DFT results

When NaCaAlSi2O7 (Cmm2, orthorhombic) is calculated with r2SCAN meta-GGA, the total magnetic moment per atom is 0.00 Bohr magnetons per atom.

When HfZr3N2 (P-3m1, trigonal) is calculated with r2SCAN+rVV10, the volume per atom is 16.0 Å3/atom.

We ran r2SCAN+rVV10 on ZrIn (P4/mmm) and found that its heat of formation is -0.45 eV atom⁻¹.

We ran r2SCAN meta-GGA on Sc3InO2 (Pmmn) and found that its total magnetic moment per atom is 0.00 Bohr magnetons per atom.

We ran r2SCANh on Sn2NbSb(PO4)6 (R3, rhombohedral) and found that its calculated Eg is 4.69 eV.

When BaCu2Sb2 (116) (I4/mmm, tetragonal) is calculated with r2SCAN meta-GGA (remark: on (116), O next to Ba and Cu, H to Cu and Sb), the H2O dissociation barrier relative to the adsorbed molecule at the r2SCAN level is 1.02 eV, the ΔE‡_diss from H2O(g) (r²SCAN) is 0.27 eV and the r2SCAN transition-state energy for H2O dissociation is 0.274 eV.

When NaTl-type LiZn (Fd-3m) is calculated with DFT (PBEsol), the calculated Eg is 0.00 eV.

When niobium(II) oxide (NbO) (Pm-3m, cubic) is calculated with r2SCAN+rVV10, the bulk modulus B0 is 265 GPa.

When Cu3In2GaSe6 (C2, monoclinic) is calculated with HSE06 with spin-orbit coupling where it matters, at 300 K, the density of states effective mass of holes calculated with the HSE06 hybrid functional is 0.81 m_e.

We ran r2SCAN+rVV10 on half-Heusler YbPtSb (210) and found that its E_surf is 1.35 J/m2.

We ran r2SCAN meta-GGA on Y4RuCd (F-43m, cubic) and found that its modulus of rigidity (G) is 26 GPa and its modulus of elasticity is 68 GPa.

We ran r2SCAN+rVV10 on HfRh3B (111) (Pm-3m, cubic) and found that its electron work function is 5.13 eV.

We ran r2SCAN+rVV10 on Ti2Re (P-3m1, trigonal) and found that its heat of formation is -0.33 eV atom⁻¹.

We ran r2SCAN+rVV10 on Ca3CuAg2 (Pnma) and found that its modulus of rigidity (G) is 18 GPa and its modulus of elasticity is 47 GPa.

When Ni2SbTe (P-6m2, hexagonal) is calculated with r2SCAN+rVV10, the heat of formation is -0.22 eV atom⁻¹.

We ran r2SCAN+U on YMnW2O8 (Pc, monoclinic) and found that its heat of formation is -2.59 eV atom⁻¹.